We ran r²SCAN on AgInF4 in P21/c and found that its magnetization M is 0.00 Bohr magnetons per atom.